Calculated properties

1. Zn3Hf2Si [Fmmm]: PET-OMAD-S (machine-learned potential) E_f -0.4 eV atom⁻¹